Cu2CdGeTe2S2 (C2)
functional: r2SCAN
lattice contribution to the thermal conductivity at 300 K, maximized over direction (Boltzmann equation, r2SCAN functional): 3.84 W/mK